amorphous SiO$_{2}$ with 4.1 OH/nm², reaction [C2H3O2]* + Ru(C6H6)(chd) → [C2H3O2]Ru(C6H6)* + chd (Ru(C6H6)(chd) = (benzene)(1,3-cyclohexadiene)ruthenium) at a full inhibitor layer of acetic acid (bound by AcOH + OH* → C2H3O2* + H2O; 3.4 per nm²), less one molecule per cell,, supercell area of 1.45 nm² by HSE06-D3(BJ)//r2SCAN+rVV10 (remark: not checked against measurements; from a constrained structure, not a true saddle; one patch of a glass that a learned potential made; the constraint may raise the top; the slab has a lower form; the true top may be higher) => E$_{TS}$ − E(separated reactants) 2.54 eV, activation barrier relative to the adsorbed state 3.34 eV
bare (0001) face of ruthenium, reaction [C6H5N]H* + Ru(EtCp)(NC4H4) → [C6H5N]Ru(NC4H4)* + EtCpH (Ru(EtCp)(NC4H4) = (ethylcyclopentadienyl)(pyrrolyl)ruthenium) at a full inhibitor layer of aniline (bound by aniline → C6H6N* + ½ H2; 1.9 per nm²), supercell area of 1.57 nm² by r2SCAN+rVV10 (remark: not checked against measurements; a higher saddle may lie on the way; other bonds change too) => E$_{TS}$ − E(separated reactants) 0.16 eV, activation barrier relative to the adsorbed state 1.94 eV
amorphous Al$_{2}$O$_{3}$ with 7.2 OH/nm², reaction [C8H17S]* + Mo(CO)6 → [C8H17S]Mo(CO)5* + CO at a full inhibitor layer of 1-octanethiol (bound by OctSH + OH* → C8H17S* + H2O; 4.5 per nm²), less one molecule per cell,, supercell area of 1.11 nm² by HSE06-D3(BJ)//r2SCAN+rVV10 (remark: not checked against measurements; an unconfirmed saddle; one patch of a glass that a learned potential made; the slab has a lower form) => E$_{TS}$ − E(separated reactants) 2.19 eV, activation barrier relative to the adsorbed state 2.70 eV
bare (110) face of tungsten, reaction Hf(NMe2)4 → C8H23HfN4* + H* (by C-H scission; Hf(NMe2)4 = tetrakis(dimethylamido)hafnium) at a full inhibitor layer of N,N-dimethylaniline (bound by PhNMe2 → C8H10N* + ½ H2; 2.0 per nm²), less one molecule per cell,, supercell area of 1.48 nm² by optB88-vdW//r2SCAN+rVV10 (remark: not checked against measurements) => E$_{TS}$ − E(separated reactants) -0.35 eV, activation barrier relative to the adsorbed state 0.57 eV, transition-state energy difference between the inhibited and uninhibited surfaces (inhibited − uninhibited, each at its best site) 2.57 eV, reaction energy to the adsorbed products, relative to the separated reactants -1.50 eV
a-Si$_{3}$N$_{4}$ with 4.3 NH$_{2}$/nm² and 4.3 NH/nm², reaction [C5H7O2]* + MoOF4 → F* + [C5H7O2]MoOF3 at a full inhibitor layer of acetylacetone (enol) (bound by Hacac + NH2* → C5H7O2* + NH3; 3.4 per nm²), supercell area of 1.16 nm² by rev-vdW-DF2//r2SCAN+rVV10 (remark: not checked against measurements; its edge-sharing tetrahedra may be unusually reactive; one patch of a glass that a learned potential made; the slab has a lower form) => E$_{TS}$ − E(separated reactants) 2.10 eV, activation barrier relative to the adsorbed state 3.22 eV, reaction energy to the adsorbed products, relative to the separated reactants -0.50 eV, reaction energy between isolated reactants and isolated products -0.74 eV